DFT results

Formula; Symmetry; Case; Functional; Remark; Result
WMoO4; Cmmm; (010) surface, 10.5 Å film; r²SCAN; -; density of states within about 0.2 eV of the Fermi level 0.325 states/eV per atom
TaNbV2O10; Pm, No. 6; -; HSEsol; doubtful: it includes the strain energy of another functional's geometry; energy of mixing from TaVO5 and NbVO5 in the P2/m structure 0.206 meV/atom
magnesium titanium trioxide (MgTiO3); -; neutral Ti_Mg defect in a sheet, 30-site supercell; GGA-PBEsol; doubtful; work function 2.45 eV
BaEuO2; P4/mmm, No. 123; -; GGA-PBE; -; "density 6.974 g/cm³; mean distance to the nearest neighbour 2.673 Å; mean distance from Eu to its 6 nearest neighbours 2.674 Å; mean distance from Ba to its 6 nearest neighbours 2.674 Å"
Ti2WSi6; C222, No. 21; Zr_Ti defect, 1/8 substitution; GGA-PBE; doubtful: it includes the strain energy of another functional's geometry; substitution energy 0.31 eV
tin(IV) oxide (SnO2); -; (001)-oriented slab, with a thickness of about 8 Å; GGA-PBE; -; "lattice constant a 6.833 Å; lattice constant b 6.833 Å; mean distance to the nearest neighbour 2.025 Å; height between the outermost atoms 6.683 Å"
Hf2TiN3; P2/m, No. 10; O_N defect (site 4 of 4), 1/12 substitution; GGA-PBE; -; "lattice constant a 5.459 Å; lattice constant b 3.162 Å; lattice constant c 7.728 Å; mean distance from the doped site to its 6 nearest neighbours 2.319 Å; change in volume per atom 0.374 %"
GaIn2NAs2 (100); I-4m2, No. 119; 6.0 Å thick film; PBE+D3(BJ); doubtful: it includes the strain energy of another functional's geometry; surface energy 0.85 J/m²
CaH2; Fm-3m; (110) surface, 22.8 Å film; GGA-PBEsol; -; ionization energy 2.56 eV
W3MoSe8; Pmm2; -; HSEsol; doubtful: the step to a band edge, which was taken from another method's bands, may not hold here; "computed widest gap near the Fermi level 1.290 eV; computed gap between filled and empty levels 1.290 eV"
LiLaSnP2; Pmmm, No. 47; -; GGA-PBE; -; density of states within about 0.4 eV of the Fermi level 0.309 states/eV per atom
B3N2P; P3m1, No. 156; neutral V_P defect, 24-site supercell; GGA-PBEsol; -; density of states within about 0.4 eV of the Fermi level 0.136 states/eV per atom
alpha-PbO; P4/nmm; sheet, 3 layers; rev-vdW-DF2; -; "mean distance to the nearest neighbour 2.339 Å; height between the outermost atoms 12.72 Å; mean spacing of the layers 5.158 Å"
Cd8Te3Se5; Cm; -; GGA-PBE; -; volume 32.1 Å³ per atom
CaMgH4; P21/m; neutral H vacancy (site 3 of 4), 24-atom cell; r²SCAN; -; "net spin moment of the cell 1 μB; largest spin moment on one atom 0.059 μB"
In5GaP4As2; P1, No. 1; neutral V_P defect (site 2 of 4), 24-site supercell; GGA-PBEsol; -; "mean outward shift of the defect site's first shell of neighbours -0.188 Å; largest shift of a host atom 0.497 Å"